DFT results

With a fit to the RPA's screening (on r2SCAN's bands), we obtain for Na$_2$TlBO$_3$ (space group Pmmn, orthorhombic) a range-separation parameter μ of 1.26 Å⁻¹.

Calculations on MgIn$_2$Se$_4$ (magnesium indium selenide) (space group I$\bar{4}$, tetragonal) with a fit to the RPA's screening (on r2SCAN's bands) yield a range-separation parameter μ of 1.16 Å⁻¹.

Calculations on S2Br2 (space group Aea2) with a fit to the RPA's screening (on r2SCAN's bands) yield a range-separation parameter μ of 1.19 Å⁻¹.

Calculations on CsBiSe2 (space group R-3m) with a fit to the RPA's screening (on r2SCAN's bands) yield a range-separation parameter μ of 1.15 Å⁻¹.

With a fit to the RPA's screening (on r2SCAN's bands), we obtain for K3AgCl4 (space group R3m) a range-separation parameter μ of 1.27 Å⁻¹.

Calculations on Ag$_2$ZnTeI$_2$ (space group Pmn2$_1$, orthorhombic) with a fit to the RPA's screening (on r2SCAN's bands) yield a range-separation parameter μ of 1.18 Å⁻¹.

With a fit to the RPA's screening (on r2SCAN's bands), we obtain for Cs$_3$KHBr$_5$ (space group P6$_3$/m, hexagonal) a range-separation parameter μ of 1.20 Å⁻¹.

With a fit to the RPA's screening (on r2SCAN's bands), we obtain for CuInCl4 (space group I-4) a range-separation parameter μ of 1.24 Å⁻¹.

Calculations on Fr$_2$NaAsI$_6$ (space group Fm$\bar{3}$m, cubic) with a fit to the RPA's screening (on r2SCAN's bands) yield a range-separation parameter μ of 1.11 Å⁻¹.

With a fit to the RPA's screening (on r2SCAN's bands), we obtain for CdInAlTe$_4$ (space group I$\bar{4}$, tetragonal) a range-separation parameter μ of 1.14 Å⁻¹.

Calculations on Ca3Bi2 (space group P-3m1) with a fit to the RPA's screening (on r2SCAN's bands) yield a range-separation parameter μ of 1.10 Å⁻¹.

With a fit to the RPA's screening (on r2SCAN's bands), we obtain for TlAuBr$_4$ (space group I4/mcm, tetragonal) a range-separation parameter μ of 1.13 Å⁻¹.

With a fit to the RPA's screening (on r2SCAN's bands), we obtain for GeAsS (space group C2/m, monoclinic) a range-separation parameter μ of 1.20 Å⁻¹.

With a fit to the RPA's screening (on r2SCAN's bands), we obtain for hexagonal La2O3 (space group P-3m1) a range-separation parameter μ of 1.41 Å⁻¹.

Calculations on GaAsO$_4$ (gallium arsenate) (space group I$\bar{4}$, tetragonal) with a fit to the RPA's screening (on r2SCAN's bands) yield a range-separation parameter μ of 1.29 Å⁻¹.

With a fit to the RPA's screening (on r2SCAN's bands), we obtain for zincblende gallium phosphide a range-separation parameter μ of 1.24 Å⁻¹.